Computed values

| crystal | symmetry | case | functional | remark | result |
|---|---|---|---|---|---|
| A-type La2O3 | - | uniaxially strained by +2% along [0001] | LDA | doubtful | hole effective mass m_h* harmonically averaged over directions 1.791 mₑ |
| Rb3NbO8 | I-42m | -1% biaxial strain in the (100) plane | PBE | doubtful | hole effective mass m_h* harmonically averaged over directions 4.535 mₑ |
| InGa3Al2P6 | P3m1 | - | WC | - | hole effective mass m_h* harmonically averaged over directions 0.319 mₑ |
| KAgPdBr4 | Pmmm | - | LDA | doubtful: the gap is so narrow that the bands may be inverted | hole effective mass m_h* harmonically averaged over directions 0.982 mₑ |
| HfZrCl8 | P2 | -1.5% biaxial strain in the (001) plane | rev-vdW-DF2 | - | hole effective mass m_h* harmonically averaged over directions 2.578 mₑ; E(ε) − E(0) 1.682 meV atom⁻¹; average of the two in-plane principal stresses (tension taken as positive) -0.667 GPa |
| Y6ScInN8 | R-3m | - | LAK | - | hole effective mass m_h* harmonically averaged over directions 0.742 mₑ |
| Al6PAs2Sb3 | P3m1 | under biaxial strain of +0.75% in the (0001) plane | LDA | - | hole effective mass m_h* harmonically averaged over directions 0.262 mₑ; E(ε) − E(0) 1.239 meV atom⁻¹; average of the two in-plane principal stresses (tension taken as positive) 1.033 GPa |
| anti-K2NiF4-type Ca4Sb2O | - | under biaxial strain of -0.8% in the (001) plane | PBE+D3(BJ) | - | hole effective mass m_h* harmonically averaged over directions 0.241 mₑ; E(ε) − E(0) 1.235 meV atom⁻¹; average of the two in-plane principal stresses (tension taken as positive) -1.013 GPa |